First-principles data

| Compound | System | Functional | Remark | E_seg^FS, interstitial solute from bulk MoSi2 to the MoSi2 fracture surface (negative = bound) [eV] |
|---|---|---|---|---|
| interstitial F at the coincidence interface of tetragonal MoSi2(110) with N-terminated wurtzite AlN(000-1) | one solute atom per 0.71 nm², matched at 4:9 surface cells, rotated by 0.1°, AlN strained by -2.8% and -3.1% | DFT-r2SCAN | not checked against measurements; an idealized interface, with no sites tried inside the AlN; a lower, rearranged form isn't counted; a lower, rearranged form on a fracture surface isn't counted; the conductor would break within itself first; the fracture surfaces are metastable | -6.63 |